NiMoO4 (nickel(II) molybdate) [Cmcm, orthorhombic], (110) surface plane, 14.1 Å film
functional: HSE06
mean nearest-neighbour distance: 1.793 Å
distance between the top and bottom atomic planes of the slab: 12.58 Å
minimum interatomic distance: 1.713 Å

Ti2W [P-3m1, trigonal], V_Ti^0 defect, 27-atom cell, Ti-rich
functional: r²SCAN
E_f: 2.89 eV

La3Ir(100) surface [Pnma, orthorhombic], 11.0 Å film
functional: HSE06
remark: doubtful: it includes the strain energy of another functional's geometry
surface energy γ: 0.94 J m-2

Ti3Ru [Immm, orthorhombic]
functional: PBEsol
formation enthalpy: -0.40 eV per atom